First-principles data

1. pristine β-Si3N4(0001), etch step Br2(g) → Br (on 1 N and 1 Si) + Br (on 1 Si) (Br2 breaking its Br-Br bond), in-plane cell area of 1.50 nm²: RPBE//r²SCAN+rVV10 (remark: not checked against measurements; a lower path may exist; the surface is metastable, as it has a lower form) ΔE‡ relative to the adsorbed reactants 0.72 eV, transition-state energy minus the sum of the isolated reactant energies -0.02 eV, reverse barrier height 0.67 eV
2. cubic gallium monoarsenide, Ir_Ga, neutral, defect concentration 1 × 10²⁰ cm⁻³: r²SCAN + T-matrix and Boltzmann transport (remark: this method missed its lab check; rough, as its electronic state depends on the k-points; rough, as its distortion may be an artifact of one k-point) average phonon-defect scattering rate at 0.5 THz 1.6 ns⁻¹, average phonon-defect scattering rate at 1 THz 190 ns⁻¹, average phonon-defect scattering rate at 1.5 THz 95 ns⁻¹, average phonon-defect scattering rate at 2 THz 68 ns⁻¹, average phonon-defect scattering rate at 3 THz 51 ns⁻¹, average phonon-defect scattering rate at 4 THz 35 ns⁻¹
3. amorphous oxide with a metal composition of In:Ga:Zn = 4:1:1, O atom (bonded to 1 In and 3 Zn; 2.76 Å from the defect) at an O vacancy (charge 0; the missing O was bonded to 3 In and 2 Zn; nearest metals In at 1.5 Å, In at 2.3 Å, In at 2.4 Å, Zn at 2.4 Å and Zn at 2.5 Å): r2SCAN (remark: such values missed their lab check; a learned potential made the glass) ¹⁷O QCC (C_Q) 2.50 MHz, EFG asymmetry parameter η 0.38
4. amorphous In-Ga mixed oxide with a molar In-to-Ga ratio of 3:1, O atom (bonded to 3 In; 2.76 Å from the defect) at interstitial H (charge +1; as a hydroxyl; nearest metals In at 2.4 Å, In at 2.4 Å, In at 2.8 Å, In at 2.9 Å and In at 2.9 Å): r2SCAN (remark: not checked against measurements; a learned potential made the glass; without the cell's charged background, about 0.2 eV higher per unit of positive charge; with the core hole its sign may differ) initial-state O 1s core-level shift (CLS) from the mean O binding energy in the defect-free film -0.43 eV, O 1s binding energy shift in the initial-state approximation, relative to the same atom without the defect 0.11 eV
5. rock-salt MgO with 8 Cd for Mg in 16 formula units, one quasi-random cell, stress-free, space group P1, pseudocubic axes a ≤ b ≤ c: LDA (remark: the same calculation in PBEsol on the r2SCAN+rVV10 structure missed its lab check; the gap is narrow, which makes responses unsure) optical relative permittivity parallel to a 4.68, b-axis optical permittivity 4.68, cc component of the high-frequency dielectric tensor ε∞ 4.68
6. TiSi [Pnma], Os migration by the vacancy mechanism, on Ti's site, paired with a vacancy of Ti, axes b < c < a: PBEsol on r²SCAN geometries (remark: not checked against measurements) vacancy–solute binding energy, positive for attraction 0.51 eV
7. zinc-blende SiGe [F-43m], Cu on Si's site, an ordered alloy, charge -3, atom: Cu with 4 Ge at 2.29 Å, part of the defect: HSE06 ΔSCF on r²SCAN geometries (remark: such values missed their lab check, which had only other elements; one k-point can split like atoms by about 0.3 eV) Cu 2p BE shift referenced to the Cu_i defect with charge +1 -2.45 eV
8. 2H-WSe2 (P63/mmc) with V on 12.5% of the W sites (2.0×10²¹ cm⁻³), bulk layered crystal, periodic array of neutral dopants, at the undoped r2SCAN+rVV10 lattice, no spin-orbit coupling: LAK on r²SCAN+rVV10 geometries (remark: the same calculation in HSE06 missed its lab check; the sampled k-points may miss some valleys) optical mass of the pristine host at the same hole density with compensating jellium 0.886 m₀, bare plasma frequency ωp of the pristine host at equal hole density in a uniform neutralising background 1.77 eV
9. monoclinic zirconium(IV) oxide, Cl_O-F_i complex, charge -1, spin 1/2, on the O site with 3 Zr at a mean 2.09 Å, about C1 symmetry, nucleus: Zr with 6 O at 2.12 to 2.30 Å and 1 Cl at 2.48 Å, with the most spin: DD-PBE0 on HSE06 geometries (remark: not checked against measurements) ⁹¹Zr nuclear quadrupole coupling constant (NQCC) -27.4 MHz
10. gas-phase product complex Co(N(CH3)2)(CO)3·CH3CHCH2 from the protonolysis Co(CH2CHCH2)(CO)3 + HN(CH3)2, spin-zero state: PW6B95-D3(BJ)//ωB97X-D3(BJ) (ωB97X-V for some structures) (remark: not checked against measurements) H(298 K) − ΣH(free reactants, 298 K) 54.6 kJ/mol
11. surface step MoBr2* + H* ⟶ MoBr* + HBr* on Mo5Si3(110) terminated by Si: RPBE//rev-vdW-DF2 (remark: no saddle, and the path may rise further; the top lies below the separated reactants or products) top of the proposed energy profile, referenced to the individually adsorbed reactants 2.10 eV
12. (111) face of bare gold, ordered monolayer of the thiol C11H24OS (R-SH → RS* + ½ H2, R = 11-hydroxyundecyl), surface density 4.58 molecules per nm², 1 in each cell: BEEF-vdW on rev-vdW-DF2 geometries (remark: this kind of calculation missed its lab check; without the metal adatoms that real thiolates bind; such changes were mostly too negative; without the herringbone reconstruction) work function shift ΔΦ on coating -1.70 eV
13. aqueous Ge(SiH3)2(OH)-SiH3 + NH2O⁻ reaction (Ge–Si cleavage, SiGe cluster model), 1 M etchant, 3 more waters treated explicitly, associative channel: ωB97M-V/SMD//B3LYP-D4 (remark: this method missed its lab check; ωB97M-V's barriers for Ge and SiGe are far above those from measured etch rates) ΔG‡ at 25 °C (maximum rise in G from the reactants or any prior minimum) 85.0 kJ/mol, decadic logarithm of the Eyring–Polanyi rate per bond in s⁻¹ at 25 °C with etchant at 1 mol dm⁻³ -2.1, base-10 logarithm of the second-order rate constant per bond in L/(mol·s) from the Eyring equation at 25 °C and infinite dilution -2.1
14. the reaction Cu(hfac)(vtms)(g) + 1/2 CH3CH2OH(g) → Cu(s) + Hhfac(g) + vtms(g) + 1/2 CH3CHO(g), Hhfac: hexafluoroacetylacetone (enol), hfac: hexafluoroacetylacetonate, vtms: vinyltrimethylsilane, SiC5H12: rev-vdW-DF2 (remark: this method missed its lab check, putting depositions too far uphill) reaction energy (electronic) 0.41 eV, ΔrG at 200 °C, pi = 1 bar for every gas -0.56 eV, ΔrG at 300 °C, pi = 1 bar for every gas -0.74 eV, ΔrG at 400 °C, pi = 1 bar for every gas -0.92 eV
15. zinc-blende GaP [F-43m], As on Ga's site, charge -1, spin 1/2, about C3v symmetry, nucleus: P with 4 Ga at 2.36 to 2.37 Å, 3.68 Å from the atom with the most spin, mean of 3 alike: HSE06 (remark: the isotropic part lacks core polarization) A_iso(³¹P) 24.7 MHz, ³¹P dipolar HFC A_dip (A∥ = A_iso + 2A_dip) 1.61 MHz
16. GaSb (gallium(III) antimonide) [F-43m, #216], under uniaxial compression along [111], all other stress components relaxed: PBEsol (remark: past the first instability in r2SCAN) compressive true stress σ_true at 15% compressive strain 11.6 GPa, compressive true stress σ_true at 16% compressive strain 11.9 GPa, compressive true stress σ_true at 18% compressive strain 11.5 GPa
17. monoclinic hafnium(IV) oxide, Sr_Hf-Ta_Hf complex, charge 0, spin 1/2, about C1 symmetry, nucleus: Hf with 7 O at 1.97 to 2.41 Å, 2.09 Å from the atom with the most spin: HSE06 (remark: the isotropic part lacks core polarization) ¹⁷⁷Hf A-tensor eigenvalue of smallest magnitude -22.2 MHz, ¹⁷⁷Hf A-tensor eigenvalue of intermediate magnitude -23.8 MHz, largest-magnitude principal value of the ¹⁷⁷Hf hyperfine tensor -26.0 MHz
18. Si(111), with one H on each top Si atom, etch step (*Si)Ge(OH)3 + H(g) → *Si• + GeH(OH)3(g) (H• breaking the last Ge-Si back bond, from the Ge side), 1.15 nm² cell: HSE06-D3(BJ)//r²SCAN+rVV10 with a ωB97M-V cluster correction (remark: r2SCAN+rVV10 missed its lab check on barriers; for an etchant aimed at that atom, though a free one may go elsewhere; no saddle was found; semilocal DFT tends to lower or remove radicals' barriers) overall activation barrier including desorption (largest uphill energy difference from any state to a later one) 0.35 eV
19. regular N atom (as a self-trapping site) near the interface of SiO2 on Si3N4, a-Si3N4 side, 3.1 Å from interface 1, site with 3 Si nearest neighbors: HSE06 (remark: one site in one model) total spin moment in charge state -2 0.00 Bohr magnetons
20. alpha-quartz silicon(IV) oxide, C_Si-C_Si complex, lowest formation energy configuration for each q: HSE06 (remark: depends on the cell's size; the pair may not be bound; not checked against measurements) (+/0) thermodynamic transition level above the valence band edge 2.84 eV, dε(+1/0)/dP, referenced to the VBM -247 meV/GPa, pressure coefficient of the depth of the (+1/0) charge transition level below the conduction band edge 352 meV/GPa
21. Os (osmium) [P6_3/mmc, #194], Ge replacing Os at the I2 fault, (0001) plane,: RPBE on r²SCAN geometries (remark: not checked against measurements; the reference site may not be converged) segregation energy at the site closest to the fault plane (negative = bound) -0.629 eV
22. (111) face of bare platinum, ordered monolayer of the thiol C12H23F3S (R-SH → RS* + ½ H2, R = 12,12,12-trifluorododecyl), surface density 5 molecules per nm², 1 in each cell: rev-vdW-DF2 (remark: not checked against measurements) average reaction energy per adsorbate (uncoated surface and gas as reference, negative = favourable) -2.35 eV, SAM formation energy per area vs the unfunctionalized surface and gas-phase precursor (favorable when negative) -11.7 eV/nm², bare-surface work function Φ0 5.98 eV
23. intermediate local minimum on the PES of the gas-phase insertion ZrCl4 + SiHCl → Zr(SiHCl2)Cl3, singlet, containing both reactant and product bonds, off the reaction pathway: r²SCAN-D4//ωB97X-D3(BJ) (remark: not checked against measurements) H(298 K) − ΣH(free reactants, 298 K) -105.6 kJ/mol
24. fourth transition state in the aqueous oxidation of the Ga-N bond of GaCl2(H2O)-NH2 (a cluster model of GaN) by Br2, 3 further explicit waters, etchant at 1 mol/L, multistep oxidation; at this point: Ga-N breaks: B3LYP-D4/C-PCM (remark: the vibrations don't confirm a saddle) r(Ga–N_leaving) 3.075 Å, unsigned wavenumber of the imaginary mode 10 cm^-1